DFT results

With r2SCAN+D3(BJ), we obtain for the tetragonal GeP(110) surface (I4mm, no. 107) (slab thickness = 5.0 Å) (remark: doubtful) a DOS near E_F (about ±0.2 eV) of 0.411 states/eV per atom.
With PBEsol, we obtain for the LaBS3(100) surface (P21/m, no. 11) (slab thickness = 10.0 Å) an EA of 4.2 eV.
Calculations on Hf2TeS3Cl4 (Cm, no. 8) with rev-vdW-DF2 yield a reciprocal of the direction-averaged inverse hole effective mass of 1.564 mₑ, a median photon energy of the optical transitions of 5.282 eV and a HfS2Cl2–HfTe2Cl2 mixing energy (C2/m endmembers as reference) of -8.293 meV per atom.
With r²SCAN, we obtain for the SnPtS(100) surface (Pca21, no. 29) (slab thickness = 15.3 Å) an E_vac − E_VBM of 4.8 eV.
Calculations on the (001) surface of VCr3 (Cmcm) (8.1 Å film) with PBEsol yield a specific surface energy of 3.5 J m-2.
With r2SCAN+D3(BJ), we obtain for Mg2SeI2 (P-3m1, no. 164) a V/N of 28 Å^3/atom.
Calculations on BaSb2P (C2/m, no. 12) with r²SCAN yield a computed E_LUMO − E_HOMO of 0.137 eV.
With r²SCAN, we obtain for Ir2SrSi2 (I4/mmm, no. 139) a DOS near E_F (about ±0.2 eV) of 0.247 states/eV per atom.
Calculations on FeIn7Pt4 (Immm, no. 71) (close dopant pair) with r²SCAN yield a DOS near E_F (about ±0.4 eV) of 0.453 states/eV per atom, a DOS spin polarization near E_F of -26.19 %, a total spin moment m_s of the cell of 6.592 μB and a largest single-site spin moment (m_max) of 3.460 μB.
With HISS, we obtain for the Ga4InNAs4(11-20) surface (R3m, no. 160) (slab thickness = 7.8 Å) a computed band gap E_g of 1.9 eV.
With r2SCAN+SOC, we obtain for the InNbTaC(11-20) surface (P-6m2, no. 187) (slab thickness = 6.3 Å) an electron work function of 3.8 eV.
Calculations on Hf substituting for Pb in PbSe2 (I4/mcm) (1 in 8) with PBEsol+SOC (remark: doubtful: it includes the strain energy of another functional's geometry) yield an energy of substitution of -1.7 eV.
Calculations on the Rh2KP2(101) surface (I4/mmm, no. 139) (slab thickness = 3.7 Å) with HSE06 yield a computed band gap E_g of 0.0 eV.
With optB88-vdW, we obtain for the (001) surface of BaPt4In6 (I-42m) (10.0 Å film) (remark: doubtful) a DOS near E_F (about ±0.2 eV) of 0.682 states/eV per atom.
With HSE06, we obtain for a neutral In vacancy (VIn) (12-fold site) in In6Pd5 (C2/m, no. 12) (33-atom supercell) a DOS near E_F (about ±0.4 eV) of 0.307 states/eV per atom.
With SevenNet-l3i5 (machine-learned potential), we obtain for La2GeS5 (Pbam, no. 55) an incompressibility of 76 GPa.
With r2SCAN+rVV10, we obtain for Mo substituting for Al in MgAl2O4 spinel (Fd-3m) (1 in 16) a total spin moment m_s of the cell of 3 μB.
Calculations on the RuWNb2O8(010) surface (Cmmm, no. 65) (slab thickness = 3.4 Å) with PBEsol yield a specific surface energy of 1.2 J m-2.
With MS0, we obtain for a neutral Pd-on-Sc antisite (PdSc) in CuPdSc2 (Fm-3m, no. 225) (32-atom supercell) a DOS near E_F (about ±0.4 eV) of 0.624 states/eV per atom.
With PET-OMat-S (machine-learned potential), we obtain for the Mo3W2V3(100) surface (Immm, no. 71) (slab thickness = 7.7 Å) a specific surface energy of 3.3 J m-2.
Calculations on a Sn-for-Bi substitution (SnBi) in Bi2HgRb2Cs2 (R-3m, no. 166) (1-in-8 replacement) with HSE06 yield an energy of substitution of 1.2 eV.
With PBEsol, we obtain for Al substituting for Fe in FePt4 (R-3m) (1 in 7) a DOS near E_F (about ±0.4 eV) of 1.089 states/eV per atom, a DOS spin polarization near E_F of -1.84 %, a total spin moment m_s of the cell of 20.27 μB and a largest single-site spin moment (m_max) of 2.867 μB.
Calculations on a neutral Cd vacancy (VCd) (site 2 of 4) in Zn2Cd4S3Te3 (P1, no. 1) (24-atom supercell) with r²SCAN yield an average nearest-neighbor outward relaxation at the defect site of -0.171 angstrom and a displacement d_max of the most displaced host atom of 0.356 angstrom.
Calculations on a Sn-for-Sb substitution (SnSb) in InHf6Sb (Pm-3, no. 200) (1-in-4 replacement) with HSE06 yield a DOS near E_F (about ±0.4 eV) of 0.827 states/eV per atom.
With PET-OMat-S (machine-learned potential), we obtain for a Te-for-P substitution (TeP) in MoPAs (C2/m, no. 12) (1-in-12 replacement) an energy of substitution of 1.5 eV.
Calculations on an As-for-Si substitution (AsSi) in Al3Co3Si (R-3m, no. 166) (1-in-4 replacement) with HSE06 (remark: doubtful: it includes the strain energy of another functional's geometry) yield an energy of substitution of 0.7 eV.
With HSE06, we obtain for a (100)-oriented slab of AlGa3Ba (thickness ≈ 11 Å) a computed band gap E_g of 0.0 eV.
Calculations on Sc2Ba2O5 (Ima2, no. 46) with B3LYP yield a computed maximum bandgap in the neighbourhood of the Fermi energy of 4.583 eV and a computed E_LUMO − E_HOMO of 4.583 eV.
Calculations on a Ca-for-La substitution (CaLa) in NbLa6O12 (R-3, no. 148) (1-in-12 replacement) with HSE06 (remark: doubtful: it includes the strain energy of another functional's geometry) yield an energy of substitution of 4.7 eV.
Calculations on Bi2CuKCs4 (R-3m, no. 166) with PET-OMat-S (machine-learned potential) yield a formation energy per atom of -0.3 eV atom⁻¹.
Calculations on a neutral Ge vacancy (VGe) in Pt3Ti3GeSi2 (Imm2, no. 44) (36-atom supercell) with PBEsol (remark: doubtful: the moment doesn't fit the electron count, so bands are partly filled on this k-mesh) yield a total spin moment m_s of the cell of 0.889 μB and a largest single-site spin moment (m_max) of 0.144 μB.
With r²SCAN, we obtain for a Si-for-In substitution (SiIn) (site 2 of 2) in GaIn2P3 (R3, no. 146) (1-in-16 replacement) a unit-cell parameter a of 7.009 angstrom, a cell length c of 19.97 angstrom, an avg. dopant–NN distance (4 neighbors) of 2.293 angstrom and a volume change per atom of -0.907 %.